First-principles data

- amorphous In-Ga-Zn oxide (In:Ga:Zn = 2:1:2), H atom (of a hydroxyl; nearest O at 0.982 and 1.82 Å; its O has Zn at 2.11 Å (which has 4 O), In at 2.28 Å (5 O), In at 2.48 Å (5 O)) at interstitial H (charge +1; as a hydroxyl; nearest metals In at 2.5 Å, Zn at 2.7 Å, In at 2.8 Å, Ga at 2.9 Å and In at 3.1 Å): r²SCAN (remark: such values missed their lab check, which had only other elements; a learned potential made the glass) ²H quadrupolar coupling constant (C_Q) 0.245 MHz, η (EFG) 0.05
- reduced-density amorphous InGaZnO4 (ρ = 4.75 g cm⁻³), O atom (neighbours Ga at 1.83 Å (which has 4 O), Zn at 1.98 Å (4 O), In at 2.18 Å (3 O); 3.72 Å from the defect) at an O vacancy (charge 0; the missing O was bonded to 3 In; nearest metals In at 1.9 Å, In at 2.0 Å, In at 3.0 Å, Zn at 3.3 Å and In at 3.6 Å): HSE06 on r2SCAN geometries (remark: such values missed their lab check; a learned potential made the glass) ¹⁷O C_Q 5.70 MHz, η (EFG) 0.40
- CaAu (Cmcm), r²SCAN meta-GGA geometry, axes labelled b, c, a from longest to shortest: r²SCAN specific Sharvin conductance, (001) plane 0.636 ×10¹⁵ S/m², specific Sharvin conductance, (100) plane 0.396 ×10¹⁵ S/m², specific Sharvin conductance, (010) plane 0.483 ×10¹⁵ S/m², specific Sharvin conductance, (110) plane 0.416 ×10¹⁵ S/m², specific Sharvin conductance, (101) plane 0.566 ×10¹⁵ S/m², specific Sharvin conductance, (011) plane 0.622 ×10¹⁵ S/m²
- zinc-blende GaP, gallium–phosphorus divacancy, charge -3, spin 1/2, about Cs symmetry, nucleus: P with 4 Ga at 2.36 to 2.37 Å, 6.03 Å from the atom with the most spin, mean of 2 alike: PBEsol on HSE06 geometries atomic spin population (Voronoi partitioning) 0.018 electrons
- aqueous-phase scission by HF of the Al–O linkage in the [Al(OH)3–OSi(OH)3]⁻ cluster representing a silicate of aluminum, 3 added explicit waters, c(etchant) = 1 mol/L, via initial addition of the new group to the metal: r2SCAN-D4/SMD//B3LYP-D4 (remark: this method missed its lab check; the change with temperature is unreliable; the metal has fewer neighbors than in many solids, so may react far more easily than its film; the metal may hold too few waters; ωB97M-V's barriers on metals are below measured ones; forms with a further bridge, which can be much lower, were left out) log10 of the reaction rate per bond in 1/s from the Eyring equation at 80 °C with 1 M etchant 4.4
- 4H-SiC, chlorine incorporated on the carbon sublattice next to an interstitial hydrogen atom, S = 1/2 defect in 4H, Q = -1, occupying C_h, ~C1 symmetry: HSE06 net spin magnetization summed over all C sites 0.32 electrons, net spin magnetization summed over all Cl sites 0.02 electrons, net spin magnetization summed over all H sites 0.00 electrons, net spin magnetization summed over all Si sites 0.67 electrons
- Y:Hf0.5Zr0.5O2, monoclinic P21/c, with Y on 6.25% of cation sites, compensating V_O on 1.56% and uncompensated V_O on 1.56% of O sites, relaxed lattice parameters and positions (zero stress), one Hf15Zr15Y2O62 SQS, no configurational averaging: r2SCAN+rVV10 β 99.1 deg, volume per cation 35.04 Å3
- MoC (P-6m2), Ru on C's site: RPBE on r2SCAN geometries (remark: not checked against measurements; may not be converged with the cell's size) heat of solution of ruthenium (references: bulk Ru, diamond-phase carbon) 6.67 eV
- the aqueous cleavage of the Si-Si bond of Si(GeH3)(SiH3)(OH)-SiH3 (a cluster model of SiGe) by water, 3 further explicit waters, in pure water, direct path with no adduct: PBE0-D3(BJ)/SMD//B3LYP-D4 (remark: this method missed its lab check) ΔG‡(25 °C, largest rise from reactants or any earlier minimum) 109.4 kJ mol⁻¹, log10 of the Eyring rate constant per bond (s⁻¹) in pure water at 25 °C -6.4
- interstitial H at the coincidence interface of RhAl(110) with O-terminated α-quartz SiO2(0001), one solute atom per 1.25 nm², matched at 10:6 surface cells, rotated by 0°, SiO2 strained by 0.9% and -1.1%: r²SCAN (remark: not checked against measurements; an idealized interface, with no sites tried inside the SiO2; the partner has distorted; the conductor would break within itself first; the fracture surfaces are metastable; the bare oxygen-rich face may have a lower form) E_seg^FS, interstitial solute from bulk RhAl to the RhAl fracture surface (negative = bound) -2.18 eV
- AlBrCl2(ads) → AlCl2(ads) + Br(ads) on Al-terminated γ-TiAl(110): harmonic transition-state theory on RPBE//rev-vdW-DF2 log10 of the forward rate constant in s⁻¹ at 200 °C 11.0, log10 of the forward rate constant in s⁻¹ at 300 °C 11.3, log10 of the forward rate constant in s⁻¹ at 400 °C 11.5, log10 of the reverse rate constant in s⁻¹ at 300 °C, per site at unit coverages 11.0, log10 of the reactive sticking coefficient at 300 °C 0.0
- Y–Si co-doped polar o-phase ZrO2 (Pca2_1) with Y on 12.5% and Si on 6.25% of cation sites, compensated by vacancies on 3.12% of O sites, zero stress, single Zr26Y4Si2O62 SQS, homogeneous polarization switching via Pbcm, O ions crossing the cation planes: r2SCAN+rVV10 (remark: not checked against measurements) transition-state energy for polarization switching, relative to the initial polar state 171.6 meV per formula unit, energy of the switched state referenced to the as-built state, dopants staying on the same sites 30.8 meV per formula unit, spontaneous polarization P_s (half the switched charge along c) 76.5 μC cm⁻²
- SiF2(SH) → SiF(SH) + F (gas phase): PBE0-D3(BJ)//ωB97X-D3(BJ) (remark: not checked against measurements) BDE at 0 K 4.63 eV
- fluorine-terminated m-HfO2(-111) with a F surface density of 18.3 nm⁻², etch step *HfF4 + HF(g) → *HfF4-F + H (on 1 O) (HF splitting its H-F bond), seven-coordinate hafnium site, initial bond distances 1.96, 1.98, 2.22 Å to oxygen and 2.01, 2.05, 2.14, 2.34 Å to fluorine, 1.31 nm² cell: transition-state theory on r2SCAN+rVV10 (remark: not checked against measurements; the surface is metastable, as it has a lower form) log10(rate/s⁻¹) per free site, from the gas at 1 Torr and 250 °C -2.4, log10(rate/s⁻¹) per free site, from the gas at 1 Torr and 600 °C -0.6, base-10 logarithm of the forward rate constant in s⁻¹ at 25 °C, with the adsorbed state as the initial state -8.3, base-10 logarithm of the forward rate constant in s⁻¹ at 250 °C, with the adsorbed state as the initial state 0.7, base-10 logarithm of the forward rate constant in s⁻¹ at 600 °C, with the adsorbed state as the initial state 5.5
- pristine W(110), reaction Hf(MeCp)2Me2 → C14H19Hf* + H* (by C-H scission; Hf(MeCp)2Me2 = dimethylbis(methylcyclopentadienyl)hafnium) at a full inhibitor layer of aniline (bound by aniline → C6H6N* + ½ H2; 2.0 per nm²), 1.48 nm² supercell, gas pressure 10 Pa: transition-state theory on r2SCAN+rVV10 (remark: not checked against measurements; an unconfirmed saddle; with estimated vibrations) k_B T² d ln k/dT for the reaction from the adsorbed state at 250 °C 0.52 eV, log10(ν / s⁻¹) of the reaction out of the adsorbed state at 250 °C 11.3, log10 of the forward rate constant from the adsorbed state (s⁻¹) at 250 °C 6.3, log10 k_r (reverse reaction, k_r in s⁻¹) at 250 °C 1.3, log10 of the probability of reaction per gas-surface collision at 250 °C -2.3
- Si-site B at the coincidence heterointerface of CoSi2(111) (Si termination) with TaN(0001) (WC prototype, N termination), solute replacing Si, d = 1.0 Å from the interface plane, solute density 1/0.86 nm⁻², coincidence cell 7:12, twist 10.9°, ε(TaN) = -2.2%, -2.2%: r²SCAN (remark: not checked against measurements; an idealized interface, with no sites tried inside the TaN; a lower structure may exist; the clean interface may be only metastable) energy change on moving the solute from a substitutional site in bulk CoSi2 to the segregation site -0.95 eV